First-principles data

r2SCAN predicts that Pd<sub>7</sub>ZnP<sub>2</sub>Te<sub>2</sub> in I4/mmm, tetragonal has a real part of the dielectric function at 633 nm of -13 and an ε<sub>2</sub> at 633 nm of 25. r2SCAN gives Sr<sub>2</sub>Rh<sub>2</sub>Ge in Fdd2, orthorhombic a real part of the dielectric function at 633 nm of 0.73 and an ε<sub>2</sub> at 633 nm of 14. r2SCAN predicts that TiNiRhSn in F-43m, cubic has a real part of the dielectric function at 633 nm of 12 and an ε<sub>2</sub> at 633 nm of 20. r2SCAN gives La2Rh2H5 in Imma a real part of the dielectric function at 633 nm of -0.34 and an ε<sub>2</sub> at 633 nm of 6.4. r2SCAN predicts that La<sub>3</sub>Au<sub>2</sub>Sn<sub>4</sub> in C2/m, monoclinic has a real part of the dielectric function at 633 nm of 3.3 and an ε<sub>2</sub> at 633 nm of 17. r2SCAN gives La<sub>3</sub>Ni<sub>7</sub>Cu<sub>2</sub> in R-3m, rhombohedral a real part of the dielectric function at 633 nm of -2.6 and an ε<sub>2</sub> at 633 nm of 24. r2SCAN predicts that La<sub>2</sub>Pt<sub>3</sub>GaSn<sub>4</sub> in P-4m2, tetragonal has a real part of the dielectric function at 633 nm of -0.70 and an ε<sub>2</sub> at 633 nm of 18. r2SCAN gives ScNiIn in P-62m, hexagonal a real part of the dielectric function at 633 nm of 0.63 and an ε<sub>2</sub> at 633 nm of 27.